| compound | space group | case | method | remark | result |
|---|---|---|---|---|---|
| cubic InCo7 | Fm-3m | - | PET-OMat-S (machine-learned potential) | without LO-TO splitting | ω_max(Γ) 296 cm-1 |
| orthorhombic AuS2Cl | C2221 | - | HSE06+D3 | - | cell volume per atom 25.2 Å^3/atom |
| monoclinic Cd2PbRb2S4 | C2/m | - | HSE06 hybrid DFT | - | formation energy -0.90 eV atom⁻¹ |
| orthorhombic Bi2Sc3Se | Immm | - | r2SCAN+SOC | - | formation energy -1.13 eV atom⁻¹ |
| tetragonal Al2ScLa | P4/mmm | - | WC | - | electronic density of states near the Fermi level (within about 0.2 eV) 0.578 states/eV per atom; Fermi velocity averaged over the Fermi surface 3.824 10⁵ m/s; orientationally averaged unscreened plasma frequency 3.664 eV; intraband plasma frequency ωp (E ∥ ab) 3.840 eV; intraband plasma frequency ωp (E ∥ c) 3.285 eV; ⟨ρλ⟩ (orientational average) 18.63 10⁻¹⁶ Ω m² |
| tetragonal Ir5V | P4/mmm | - | TM | - | electronic density of states near the Fermi level (within about 0.2 eV) 0.866 states/eV per atom |
| tetragonal Pd2LaMgLi | I-4m2 | +0.8% uniaxial strain parallel to [100] | PET-OMAD-S (machine-learned potential) | - | min. optical phonon freq. at Γ (imag. as negative) 74.15 cm-1 |
| ZrReS4 | Cm | - | r2SCAN+D3(BJ) | - | cell volume per atom 19.5 Å^3/atom |